We ran BEEF-vdW on As incorporated on the W sublattice (AsW) in wolframite NiO4W (25% As) (remark: not the ground state) and found that its total magnetization of the cell is 7 μ_B and its maximum local spin moment is 1.517 μ_B.

When Na incorporated on the Mg sublattice (NaMg) in α-C3Mg2 (1 in 16) is calculated with PBEsol (remark: doubtful: the moment doesn't fit the electron count, so bands are partly filled on this k-mesh), the total magnetization of the cell is 0.688 μ_B and the maximum local spin moment is 0.036 μ_B.